We ran r2SCAN on Zr$_4$Cu$_3$ in I4/mmm, no. 139 and found that its modulus of rigidity (G) is 47 GPa and its Young's modulus is 123 GPa.
We ran r²SCAN+rVV10 on BaCaMgBi$_2$ in Cmc2$_1$, no. 36 and found that its modulus of rigidity (G) is 23 GPa and its Young's modulus is 56 GPa.
When La4Ir6O19 in I23 is calculated with r2SCAN, the modulus of rigidity (G) is 63 GPa and the Young's modulus is 164 GPa.
When MoSb2O6 in P-1 is calculated with r²SCAN+rVV10, the modulus of rigidity (G) is 39 GPa and the Young's modulus is 94 GPa.
We ran r2SCAN on HfVP in Pnma, no. 62 and found that its modulus of rigidity (G) is 122 GPa and its Young's modulus is 303 GPa.
When KCuTe$_2$ in P4/nmm, no. 129 is calculated with r2SCAN, the modulus of rigidity (G) is 12 GPa and the Young's modulus is 32 GPa.
When ZrNi$_4$Pt in F-43m, no. 216 is calculated with r2SCAN, the modulus of rigidity (G) is 104 GPa and the Young's modulus is 268 GPa.
We ran r2SCAN on V$_3$Ni$_7$ in C2/m, no. 12 and found that its modulus of rigidity (G) is 100 GPa and its Young's modulus is 262 GPa.
We ran r2SCAN on ScHf$_2$NbCo$_8$ in R3m, no. 160 and found that its modulus of rigidity (G) is 80 GPa and its Young's modulus is 209 GPa.
When CaAlTaO5 in C2/c is calculated with r2SCAN, the modulus of rigidity (G) is 47 GPa and the Young's modulus is 126 GPa.
We ran PBEsol on c-BAs and found that its modulus of rigidity (G) is 129 GPa and its Young's modulus is 296 GPa. In experiments on BAs (F-43m), the shear modulus is 128 GPa (cubic) and the Young's modulus is 388 GPa (cubic, single crystal).
When Li$_4$Ti$_5$V$_3$O$_{16}$ in P2/m, no. 10 is calculated with r²SCAN+U, the modulus of rigidity (G) is 72 GPa and the Young's modulus is 183 GPa.
We ran r2SCAN on Cu$_2$InGaTe$_4$ in I-42m, no. 121 and found that its modulus of rigidity (G) is 25 GPa and its Young's modulus is 64 GPa.
We ran r²SCAN+U+rVV10 on K3NaFe2O8 in P-3m1 and found that its modulus of rigidity (G) is 22 GPa and its Young's modulus is 56 GPa.
We ran LDA on Ni$_8$Ru in I4/mmm, no. 139 and found that its modulus of rigidity (G) is 115 GPa and its Young's modulus is 300 GPa.
When KPd$_2$In$_3$ in Cmcm, no. 63 is calculated with r²SCAN+rVV10, the modulus of rigidity (G) is 21 GPa and the Young's modulus is 55 GPa.
We ran r2SCAN on ilmenite NaSbO$_3$ and found that its modulus of rigidity (G) is 42 GPa and its Young's modulus is 108 GPa.
When GaRh2V3O12 in P-1 is calculated with r²SCAN+U, the modulus of rigidity (G) is 44 GPa and the Young's modulus is 116 GPa.
When Ga2Te3 in Imm2 is calculated with r2SCAN, the modulus of rigidity (G) is 17 GPa and the Young's modulus is 42 GPa.
When MgMo$_3$S$_4$ in P-1, no. 2 is calculated with r²SCAN+rVV10, the modulus of rigidity (G) is 52 GPa and the Young's modulus is 133 GPa.
We ran r²SCAN+rVV10 on Cd3SeS2 in Cmc21 and found that its modulus of rigidity (G) is 15 GPa and its Young's modulus is 42 GPa.
We ran r²SCAN+U on Cu$_2$CoB$_2$O$_6$ in P2$_1$/c, no. 14 and found that its modulus of rigidity (G) is 47 GPa and its Young's modulus is 125 GPa.
We ran r2SCAN on Bi$_5$Ru$_2$O$_{12}$ in C2/m, no. 12 and found that its modulus of rigidity (G) is 44 GPa and its Young's modulus is 118 GPa.
When MgAl$_6$O$_{10}$ in Cm, no. 8 is calculated with r2SCAN, the modulus of rigidity (G) is 112 GPa and the Young's modulus is 286 GPa.
We ran r2SCAN on Nb2AuAl3 in P63/mmc and found that its modulus of rigidity (G) is 106 GPa and its Young's modulus is 262 GPa.
When BaSn$_3$S$_4$ in Pm, no. 6 is calculated with r²SCAN+rVV10, the modulus of rigidity (G) is 23 GPa and the Young's modulus is 57 GPa.
We ran r2SCAN on perite (PbBiO$_2$Cl) and found that its modulus of rigidity (G) is 24 GPa and its Young's modulus is 62 GPa.
We ran r2SCAN on Ca$_5$Sn$_3$H in I4/mcm, no. 140 and found that its modulus of rigidity (G) is 26 GPa and its Young's modulus is 63 GPa.
When FePt$_5$Ga$_2$ in Cmmm, no. 65 is calculated with r2SCAN, the modulus of rigidity (G) is 79 GPa and the Young's modulus is 211 GPa.
When Lu$_2$In in P6$_3$/mmc, no. 194 is calculated with r2SCAN, the modulus of rigidity (G) is 36 GPa and the Young's modulus is 91 GPa.
We ran r²SCAN+rVV10 on Hg5Se in C2/m and found that its modulus of rigidity (G) is 7 GPa and its Young's modulus is 20 GPa.
When Sc4TiN5 in C2/m is calculated with r2SCAN, the modulus of rigidity (G) is 179 GPa and the Young's modulus is 426 GPa.